First-principles data

Compound & Space group & Case & Method & Remark & Result \\
\hline
unmodified rhenium (0001) & - & ordered monolayer of the thiol C10H5F17S (R-SH → RS* + ½ H2, R = 1H,1H,2H,2H-perfluorodecyl), 3.81 molecules per square nanometre, with 1 in the computational cell & rev-vdW-DF2 & - & number of gauche defects in the chains 1 per cell; average number of bonds to the surface 3 per molecule; mean S_ads–Re_surf bond length 2.42 Å \\
TaSi2 & P6222 & dissolved Sc, rich limits set by the pure elements or spontaneous vacancies, ignoring other compounds & PBEsol on r²SCAN geometries & the same calculation in r2SCAN missed its lab check; this route is in doubt & equilibrium activation energy Q for diffusion via Ta vacancies in the Ta-rich limit, measured from its lowest-energy site 8.91 eV; equilibrium activation energy Q for diffusion via Ta vacancies in the Si-rich limit, measured from its lowest-energy site 7.17 eV \\
the aqueous cleavage of the Si-Ge bond of SiH3-GeH3 (a cluster model of SiGe) by acid hydrolysis with H3O⁺ & - & 3 further explicit waters, etchant at 1 mol/L, direct path with no adduct & LC-ωPBE-D3(BJ)/SMD//B3LYP-D4 & this method missed its lab check; probably too high, as the hydronium must stay beside the bond; ωB97M-V's barriers for Ge and SiGe are far above those from measured etch rates & Gibbs free energy barrier at 25 °C (largest rise from the reactants or any preceding minimum) 171.7 kJ mol⁻¹; log10 of the pseudo-first-order Eyring rate constant per bond in s⁻¹ at 25 °C and 1 mol/L etchant -17.3 \\
hydroxylated hexagonal La2O3(0001), with 10.0 OH per nm² & - & C atom (in C4H13N2OZr; bonded to 3 H and N; one of 4 alike) of the adsorbed product of the step O-Zr(NMe2)3* + H2O → O-Zr(NMe2)2(OH)* + HNMe2 (earlier: Zr(NMe2)4 binds at O-H and loses NMe2 as HNMe2), coverage 0.83 per nm² & r²SCAN ΔSCF on r²SCAN+rVV10 geometries & not checked against measurements; one of several forms of this termination; the surface is metastable, as it has a lower form; the product may have lower forms; a little less sure, as it converged slowly & ΔE$_B$(C 1s) referenced to the mean of 8 C atoms bonded to 3 H and N in gas-phase TDMAZ -1.72 eV; final-state (screening) part of the C 1s shift relative to C bonded to 3 H and N in gaseous Zr(NMe2)4, a mean over 8 such atoms -0.71 eV \\
alpha-quartz SiO$_2$ & P3$_2$21 & N-Zr pair (N$_\text{O}$–Zr$_\text{Si}$), charge +2, spin 1/2, about C1 symmetry, nucleus: N with 1 O at 1.32 Å, 1 Si at 1.79 Å and 1 Zr at 2.17 Å, part of the defect and with the most spin & DFT-HSE06 & - & local p-channel spin population (PAW-sphere projection) 0.398 electrons \\
monoclinic HfO$_2$(-111) ALD starting surface with 2.3 terminal hydroxyls and 2.3 bridging hydroxyls (OH) per nm² & - & reaction O-H* + O-Hf(NEt2)3* → (O)2Hf(NEt2)2* + HNEt2 (later ligand exchange; following O-H* + Hf(NEt2)4 → O-Hf(NEt2)3* + HNEt2; the grafted Hf is bonded to two O of the surface), 1.31 nm² surface cell & RPBE//r²SCAN+rVV10 & r2SCAN+rVV10 missed its lab check on barriers; a higher saddle may lie on the way; the path ends above the lowest product, and the step's own rise may be far lower & overall kinetic barrier for reaction and desorption (largest cumulative climb between any state and a later one) 0.45 eV \\
gaseous Sc(NH2)(NEtMe)2 & - & name: amidobis(ethylmethylamido)scandium & binary-encounter-Bethe (BEB) theory on G0W0 levels//ωB97X-D3(BJ) & not checked against measurements & total electron ionization (EI) cross-section maximum 30.9 Å²; electron energy at the ionization cross section maximum 72 eV \\
Al(CH3)F2 adsorbed on Al-terminated D023-ZrAl3(110) & - & - & optB88-vdW//rev-vdW-DF2 & the same calculation in rev-vdW-DF2 missed its lab check & binding energy to the surface (negative if bound) -2.01 eV; formation energy referenced to solid Al and gas-phase CH$_4$, HF and H$_2$ -4.36 eV \\
β-Ga$_2$O$_3$ & - & Ge-N pair (Ge$_\text{Ga}$–N$_\text{O}$), charge +1, spin 1/2, on the Ga site with 4 O at a mean 1.84 Å and the O site with 3 Ga at a mean 1.87 Å, about C1 symmetry, nucleus: Ga with 5 O at 1.94 to 2.09 Å and 1 N at 2.01 Å, 2.01 Å from the atom with the most spin & PBEsol on HSE06 geometries & the isotropic part lacks core polarization & A$_{iso}$(⁶⁹Ga) -73.2 MHz; b(⁶⁹Ga) (axial hf term, A∥ = a + 2b) -0.96 MHz \\
zinc blende ZnS & - & C substitutional on S (C$_\text{S}$), at the chemical-potential limit giving the lowest formation energy, Δμ(C) = 0 eV, Δμ(S) = -1.97 eV (elemental references) & r²SCAN with HSE06 band edges & an unsure finite-size correction; not checked against measurements & formation energy at the VBM for charge state +4 3.12 eV \\
amorphous Ga-Zn-O with Ga:Zn = 1:5 & - & O atom (neighbours Ga at 1.89 Å (which has 4 O), Zn at 1.92 Å (3 O), Zn at 2.06 Å (4 O), Zn at 2.29 Å (4 O); 2.72 Å from the defect) at an O vacancy (charge +2; the missing O was bonded to 1 Ga and 3 Zn; nearest metals Zn at 2.0 Å, Zn at 2.4 Å, Zn at 2.6 Å, Ga at 2.6 Å and Zn at 3.0 Å) & LAK ΔSCF on r²SCAN geometries & not checked against measurements; a learned potential made the glass; without the cell's charged background, about 0.2 eV higher per unit of positive charge & core-electron binding energy shift ΔCEBE of O 1s from the O mean in the defect-free film 0.50 eV \\
reaction Si3H8* → SiH3SiH2SiH2* + H* on Si-terminated IrSi(011) (axes b < a < c) precovered with 2.5 CH2CHCH2 per nm² & - & surface cell area 1.57 nm² & harmonic transition-state theory on RPBE//rev-vdW-DF2 & the saddle has no imaginary mode on a rigid slab; the layer rearranges into a higher form than its reference, and a lower one may exist; any barrier to entering the layer is left out; the saddle is mainly another motion than the bond's breaking & common logarithm of the reaction probability per surface collision from the gas phase at 300 °C, layer blocking not included -14.9 \\